Calculated properties

| Formula | Symmetry | System | Functional | Remark | Result |
|---|---|---|---|---|---|
| interstitially incorporated Ag in amorphous Ru50Ti50 | - | seeded in the largest open-volume sites and relaxed, site-averaged | PBEsol on r²SCAN geometries | not checked against measurements; a learned potential made the glass; a lower path may be missing; the glass settled further at some sites; other atoms move most in some hops | solution energy at the easiest hop's saddle (against bulk Ag) 2.32 eV |
| amorphous indium gallium oxide with an atomic In:Ga ratio of 1:2 | - | O atom (bonded to 1 In and 2 Ga; 2.85 Å from the defect) (the higher in coupling of 2 such) at an O vacancy holding two H (charge +2; as one H on metal and a hydroxyl; the missing O was bonded to 3 Ga; nearest metals Ga at 2.0 Å, Ga at 2.1 Å, Ga at 2.3 Å, Ga at 2.8 Å and Ga at 3.1 Å) | r²SCAN | such values missed their lab check; a learned potential made the glass | quadrupole coupling C_Q of ¹⁷O 5.05 MHz; field-gradient asymmetry η 0.31 |
| amorphous indium zinc oxide with an atomic In:Zn ratio of 2:1 | - | O atom (neighbours Zn at 1.95 Å (which has 4 O), In at 2.10 Å (5 O), In at 2.16 Å (6 O), In at 2.28 Å (6 O)), defect-free, melt-quenched sample 3 | LAK ΔSCF on r²SCAN geometries | not checked against measurements; a learned potential made the glass | core-level O 1s binding-energy shift (relative to its element's mean in the defect-free film) 0.33 eV |
| the reaction Rh(EtCp)(cod)* → Rh(cod)* + (EtCp)* on Rh(111) precovered with 5.7 CO per nm² | - | 1.57 nm² cell, cod: 1,5-cyclooctadiene | r²SCAN+rVV10//rev-vdW-DF2 | the same calculation in rev-vdW-DF2 missed its lab check on clean surfaces' barriers; any barrier to entering the layer is left out; the saddle is mainly another motion than the bond's breaking; the slab's lower magnetic state isn't used | energy of the transition state relative to the gas-phase reactant -2.84 eV |
| a-TeO2 | - | reaction Te-O + NH3 → Te-NH2 + H-O of one molecule with one Te-O bond, one scissile bond of 1.95 Å selected for a low-lying transition state, with 4 O around the target Te and 2 Te around the leaving O, whose other bond is at 134° to it | rev-vdW-DF2 on r²SCAN+rVV10 geometries | the same calculation in r2SCAN+rVV10 missed its lab check on reaction energies; a learned potential made the glass; other bonds change too | reaction energy (from the free gas and the empty glass, negative if favourable) 0.30 eV |
| baddeleyite (zirconia) | - | scandium–titanium complex (ScZr–TiZr), charge -1, atom: Ti with 7 O at 1.83 to 2.37 Å, part of the defect | PBEsol ΔSCF on r²SCAN geometries | such values missed their lab check, which had only other elements | core-level Ti 2p binding-energy shift (relative to Ti on Zr's site at charge 0) -0.26 eV |
| rutile TiO2 with 1 Er for Ti and 1 interstitial H in 16 formula units | - | lowest arrangement found, stress-free, space group P1, the ideal rutile cell's axes a ≤ b | LDA | not checked against measurements; the rutile cell can't hold a distortion that may lower it | lattice constant a 4.532 Å; lattice constant b 4.631 Å; lattice constant c 2.956 Å; volume per formula unit 31.02 Å³; largest deviation of a cell angle from 90° 0.8 degrees |
| tetragonal (P42/nmc) ZrO2 with Al on 12.5% of the cation sites and charge-compensating vacancies on 3.12% of the O sites, the dopants clustered on neighbouring sites | - | no external stress, supercell composition Zr28Al4O62 | r²SCAN | not checked against measurements | shortest edge of the pseudocubic cell 5.070 Å; middle edge of the pseudocubic cell 5.071 Å; longest edge of the pseudocubic cell 5.210 Å |
| the gas-phase ligand exchange TaH2(CH3)Cl2 + SiH4 → TaH3Cl2 + SiH3CH3 | - | - | CCSD(T)//ωB97X-D3(BJ) | not checked against measurements | reaction enthalpy at 298 K -3.5 kJ/mol |
| amorphous mixed oxide of indium, gallium and zinc in the atomic proportions 2:3:1 | - | O atom (neighbours Ga at 1.92 Å (which has 4 O), Ga at 1.97 Å (5 O), Ga at 1.98 Å (4 O), In at 2.43 Å (6 O)), sample 6, generated by quenching, no defect introduced, smeared by 1 eV, energy axis anchored to the peak position measured for ZnO | r²SCAN with half a core hole | not checked against measurements; a learned potential made the glass | peak cross-section of the O K-edge absorption (1st of 2 peaks) 1.37 Mb; peak cross-section of the O K-edge absorption (2nd of 2 peaks) 1.25 Mb |
| hydroxylated α-Al2O3(1-102), with 4.1 terminal OH and 4.1 bridging OH per nm², after adsorbing 4.9 HF per nm² | - | lateral cell area of 1.22 nm² | r²SCAN+rVV10 | from a provisional projection; the starting surface has a lower form | mean ICOHP of the intact back bonds to Al before the modification (surface O bonded to 1 H of the added atoms) -5.54 eV; mean ICOHP of the intact back bonds to Al after the modification (surface O bonded to 1 H of the added atoms) -4.09 eV |
| single Ni atom adsorbed on bare Si(100) in the p(2×2) asymmetric-dimer reconstruction | - | - | HSE06+D3(BJ)//r²SCAN+rVV10 | the same calculation in r2SCAN+rVV10 missed its lab check on metal adatoms; the adatom is metastable, as it's lower once it enters or rearranges the surface; it lies within the top layers, so is no ordinary adatom; D3's coefficients switch near this geometry | adsorption energy from the free atom (negative if bound) -2.753 eV |
| amorphous Ga-Zn oxide (Ga:Zn = 2:1) | - | Ga atom (bonded to 4 O; 3.67 Å from the defect) at an O vacancy holding two H (charge +2; as one H on metal and a hydroxyl; the missing O was bonded to 2 Ga and 1 Zn; nearest metals Ga at 1.8 Å, Ga at 1.9 Å, Zn at 3.2 Å, Ga at 3.4 Å and Ga at 3.5 Å) | LAK on r²SCAN geometries | such values missed their lab check; a learned potential made the glass | quadrupole coupling C_Q of ⁷¹Ga -15.9 MHz |
| alpha-quartz silica | - | germanium–copper complex (Ge_Si–Cu_i), charge +2, spin 1/2, about C1 symmetry, nucleus: O with 1 Si at 1.68 Å, 1 Ge at 1.78 Å and 1 Cu at 2.16 Å, 2.16 Å from the atom with the most spin | DD-PBE0 on HSE06 geometries | - | isotropic ¹⁷O hyperfine coupling a -26.5 MHz; axial ¹⁷O hyperfine coupling b (A∥ = a + 2b) -5.93 MHz; net spin on the atom (in its Voronoi cell) 0.028 electrons |
| Σ7 (321)[-111] symmetric tilt grain boundary in fcc Cu | - | T = 0 K, tension ⊥ GB, fixed transverse cell, 50-site bicrystal, min. width 4.4 Å, GB–GB distance 12 Å, E_cut = 450 eV | r²SCAN | not checked against measurements; usually a few % past an instability | ideal tensile strength (the highest normal stress) 15.6 GPa |
| gallium arsenide | F-43m | Ge on As's site at the As core of the 30° Shockley partial, Burgers vector 1/6⟨112⟩, line along ⟨110⟩, glide plane (111), core structure: glide set, with its core atoms paired along the line, one defect per 16.0 Å of line | HSE06 on r²SCAN geometries | not checked against measurements | most stable charge state (at the core, Fermi level at mid-gap) -1 e; most stable charge state (in the bulk, Fermi level at mid-gap) -1 e |
| the reaction CH3OH* → CH3O* + H* on Ru(0001) precovered with 0.6 cymene per nm² | - | 1.59 nm² cell, cymene: p-cymene | r²SCAN+rVV10//rev-vdW-DF2 | the same calculation in rev-vdW-DF2 missed its lab check on clean surfaces' barriers; the clean surface's cell may differ in width | energy of the transition state less that on the clean surface, both relative to the gas 0.00 eV |
| an O vacancy in amorphous In-Ga-Zn oxide (In:Ga:Zn = 1:3:6) | - | mean over 4 sites with 1 Ga + 2 Zn around the O site, Fermi level at the conduction band minimum, against ½O2 | HSE06 | a learned potential made the glass; not checked against measurements | formation energy (charge +2) 3.43 eV |
| 4H-silicon carbide | P6_3mc | interstitial tantalum (Ta_i), 4H polytype, charge +2, spin 1/2, about Cs symmetry, nucleus: Ta with 6 C at 2.03 to 2.50 Å and 5 Si at 2.26 to 2.51 Å, part of the defect and with the most spin | PBEsol on HSE06 geometries | - | net spin on the atom (in its Voronoi cell) 0.317 electrons |
| interstitial hydrogen near the GeO2/Ge(111) heterointerface | - | 2.9 Å deep in the Ge from interface 1, bonds to 1 Ge at charge +1 vs. 1 Ge at charge -1 | r²SCAN | one site in one model; a metastable level in HSE06; its depth differs with its charge; the same calculation in HSE06 missed its lab check | transition level above valence band of Ge (+1/-1) 0.16 eV |
| cubic calcium fluoride | - | oxygen–fluorine complex (O_F–F_i), -1 charge state, C_3v configuration | r²SCAN | - | bond length O-F (at the defect) 2.158 Å; net spin moment 1 μB |
| molybdenum | Im-3m | ordered alloy with Nb on 1 of 16 Mo sites, uncharged Mo15Nb ordered cell, symmetry Pm-3m, pulled along [100] under uniaxial stress | r²SCAN | - | transverse strain (perpendicular to the load and to [010], at 15% tensile strain) -4.1 %; transverse strain (perpendicular to the load and to [010], at 17.5% tensile strain) -5.0 % |
| the gas-phase oxidative addition CuCp + H2O → CuHCp(OH) | - | - | PBE0-D3(BJ)//ωB97X-D3(BJ) | the same calculation in ωB97M-V missed its lab check on transition metals' reaction enthalpies | reaction enthalpy at 298 K 58.8 kJ/mol |
| diffusion of the interstitial C along the (211) twin boundary in C11b WSi2 | - | - | r²SCAN | not checked against measurements; some host atoms leave their sites in the lowest form | segregation energy from the same defect in bulk WSi2 (negative if bound) -2.79 eV |
| TiSi2 | Fddd | randomly placed Ru atoms on Ti sites, 2.9 per 100 lattice sites, or 9% of the Ti sites, atoms at rest, averaged over directions | PBEsol + Kubo-Greenwood | - | residual resistivity 93.9 μΩ cm; residual resistivity per defect concentration 33 μΩ cm per % of sites |
| zinc-blende indium phosphide | F-43m | selenium–vacancy complex (SeP–VP), charge +1, spin 1/2, about C1 symmetry, nucleus: In with 4 P at 2.55 to 2.57 Å, 8.4 Å from the atom with the most spin | r²SCAN on HSE06 geometries | this charge is never the stable one | net spin on the atom (in its Voronoi cell) 0.016 electrons |
| Si-terminated HfSi(210) (lattice constants b < c < a) with adsorbed SiBr3Cl | - | - | r²SCAN+rVV10//rev-vdW-DF2 | the same calculation in rev-vdW-DF2 missed its lab check | adsorption energy (negative if bound) -0.87 eV; formation energy (against HCl(g), SiH4(g), HBr(g) and H2(g)) -4.04 eV |
| baddeleyite-type hafnium oxide | - | calcium–tungsten complex (CaHf–WHf), charge +1, spin 1/2, about C1 symmetry, nucleus: Ca with 7 O at 2.22 to 2.43 Å, part of the defect, 2.27 Å from the atom with the most spin | DD-PBE0 on HSE06 geometries | this charge is never the stable one | quadrupole coupling eQVzz/h of ⁴³Ca -1.72 MHz; net spin on the atom (in its Voronoi cell) 0.000 electrons |
| bare Ir(111) | - | F atom (in F5W; bonded to W; F-W 1.89 Å) of the adsorbed product of the step WF6 → WF5* + F*, coverage 0.98 per nm² | RPBE ΔSCF on r²SCAN+rVV10 geometries | not checked against measurements; the product may have lower forms; a charge-transfer final state, so the main line may lie higher | core-level F 1s binding-energy shift (relative to F bonded to W in gaseous WF6, after adding the adsorbate-free surface's work function) -4.55 eV |
| the aqueous cleavage of the Si-O bond of Si-OH at a corner of the cube Si8O12, whose other corners bear H (a cluster model of SiO2) by HF | - | 3 further explicit waters, etchant at 1 mol/L, associative path | LC-ωPBE-D3(BJ)/SMD//B3LYP-D4 | this method missed its lab check | Gibbs energy of the reactant complex relative to the separated reactants (25 °C) 22.6 kJ/mol; Gibbs energy of the first transition state relative to the separated reactants (Si-F forms and 2 H transfers, 25 °C) 59.6 kJ/mol; Gibbs energy of the first intermediate relative to the separated reactants (adduct, 25 °C) 55.8 kJ/mol; Gibbs energy of the second transition state relative to the separated reactants (2 H transfers, 25 °C) 62.9 kJ/mol; Gibbs energy of the second intermediate relative to the separated reactants (adduct, 25 °C) 49.5 kJ/mol |
| tungsten | Pm-3n | interstitial iodine diffusion | PBEsol + harmonic transition-state theory on rescaled r²SCAN geometries and vibrations | not checked against measurements; the small cell strains the interstitial, raising its energy; the small cell strains the saddle, raising its energy; most of the impurity would be trapped at vacancies, so a measured diffusivity would be lower | log10 of the diffusivity in m²/s (100 °C) -18.1; log10 of the diffusivity in m²/s (400 °C) -13.1; log10 of the diffusivity in m²/s (800 °C) -10.9; activation energy of diffusion (Arrhenius slope at 400 °C) 0.81 eV; log10 of the diffusion prefactor D0 in m²/s (400 °C) -7.1 |
| reaction Al(CH3)2Cl* → Al(CH3)2* + Cl* on Al-terminated γ-TiAl(110) precovered with 6.6 I per nm² | - | simulation cell of 1.37 nm² in the surface plane | optB88-vdW//rev-vdW-DF2 | the same calculation in rev-vdW-DF2 missed its lab check on clean surfaces' barriers; the surface itself rearranges; the layer rearranges into a higher form than its reference, and a lower one may exist; may include a further rebuilding of the surface; it binds differently on the clean surface | energy of the transition state less that on the clean surface, both relative to the gas 0.79 eV |